DFT results

We ran DFT-r2SCAN on V_O defect in the interface region of a-HfO<sub>2</sub> on a-In<sub>2</sub>O<sub>3</sub> (5.4 Å deep in the a-HfO<sub>2</sub> layer measured from interface 1, bonded to 2 Hf) (remark: one site in one model; one charge is only metastable; a nearby site is lower; a lower state of another sort isn't counted; not converged with the cell's size; a lower structure may be missing; the same calculation in HSE06 missed its lab check) and found that its transition level above valence band of amorphous In2O3 (+2/+1) is 2.97 eV and its transition level above valence band of amorphous In2O3 (+2/0) is 2.63 eV.
We ran r2SCAN+rVV10 on the reaction Hf(HCOO)* + 3 F* → Hf vacancy + HfF3(HCOO)(g) at a top Hf atom (originally bonded to 6 F; already out on the surface, 6.3 Å from its lattice site) on fluorinated monoclinic HfO2(-111), with 18.3 F per nm² (in a rebuilt form of the surface, 1.31 nm² cell) (remark: not checked against measurements; includes a rearrangement of the surface; the surface has many rebuilt forms, and lower ones may exist; the surface is metastable, as it has a lower form) and found that its desorption energy of the etch product is 3.23 eV.
We ran DFT-r2SCAN on an In atom (with a share of the trapped electrons; neighbours O at 2.08, 2.17 and 2.19 Å; nearest metal Ga at 2.67 Å; 1.57 Å from the defect) at an O vacancy (charge 0; the missing O was bonded to 1 In, 1 Ga and 1 Zn; nearest metals Ga at 1.5 Å, In at 1.6 Å, Zn at 2.2 Å, Ga at 3.3 Å and Ga at 3.6 Å) in a-In–Ga–Zn–O with cation ratio In:Ga:Zn = 1:4:1 (remark: not checked against measurements; a learned potential made the glass; with the core hole its sign may differ) and found that its initial-state In 1s binding-energy shift (relative to its element's mean in the defect-free film) is 0.57 eV and its initial-state In 1s binding-energy shift (relative to the same atom without the defect) is 0.56 eV.
We ran DFT-HSE06 on a substitutional Ir impurity at the Al site in corundum (Al<sub>2</sub>O<sub>3</sub>) (charge -2, spin 1, about C3 symmetry, nucleus: Ir with 6 O at 2.13 to 2.32 Å, part of the defect and with the most spin) (remark: this charge is never the stable one) and found that its net spin on the atom (in its Voronoi cell) is 1.542 electrons, its net s spin on the atom (in its PAW sphere) is 0.032 electrons, its net p spin on the atom (in its PAW sphere) is 0.012 electrons, its net d spin on the atom (in its PAW sphere) is 1.538 electrons and its net f spin on the atom (in its PAW sphere) is 0.001 electrons.
We ran rev-vdW-DF2 on the band of the Ga-O stretch of O bonded to Ga and Mo (mixed with the skeletal bend at Mo bonded to Cl and three O; one mode per cell) at the reacting site after the step O-H* + MoO2Cl2 → O-MoO2Cl* + HCl on GaAs(110) surface with each top-layer Ga capped by one OH and each top-layer As by one H (supercell cross-section 1.4 nm²) (remark: not checked against measurements; the product may have lower forms) and found that its infrared intensity (per cell, field normal to the surface) is 1.3 km/mol.
We ran HSE06 ΔSCF on r2SCAN+rVV10 geometries on an O atom (in OH; bonded to H, and to 2 La of the surface; accepting an H bond from O) of reacted H2O2 (split into 2 × OH (on La)) on clean (0001) surface of hexagonal La<sub>2</sub>O<sub>3</sub> (coverage = 0.83/nm2) (remark: its lab check passed, but had no case like this; other products may be lower; a little less sure, as it converged slowly) and found that its core-level O 1s binding energy (from the vacuum level of the adsorbate-free surface, calibrated to one measured line) is 535.12 eV.
We ran LAK on r2SCAN+rVV10 geometries on Sb-doped 2H-MoSe<sub>2</sub> (P63/mmc) with 2.08% of Se sites substituted (6.7×10²⁰ cm⁻³) (bulk layered host at its undoped r2SCAN+rVV10 lattice constants, regularly spaced neutral dopants, without spin-orbit effects) (remark: the same calculation in HSE06 missed its lab check; the sampled k-points may miss some valleys) and found that its optical effective mass of the holes is 1.11 m_e and its unscreened plasma energy is 0.915 eV.
We ran DFT-r2SCAN on an In atom (bonded to 6 O; 3.72 Å from the defect) at an O vacancy holding one H (charge +1; as H on metal; the missing O was bonded to 2 In, 1 Ga and 1 Zn; nearest metals Ga at 1.7 Å, In at 2.2 Å, In at 2.3 Å, Zn at 2.7 Å and Ga at 3.2 Å) in a-In–Ga–Zn–O with cation ratio In:Ga:Zn = 3:1:1 (remark: such values missed their lab check, which had only other elements; a learned potential made the glass; includes a lasting rearrangement of the glass) and found that its quadrupole coupling C_Q of ¹¹⁵In is 242 MHz and its field-gradient asymmetry η is 0.18.